1. La3S4 (space group I-43d): PBEsol London penetration depth without defects 132 nm, coherence length without defects 8 nm, spread of the superconducting gap over the Fermi surface 13 %, product of λ and the phonons' mean square energy 360 meV²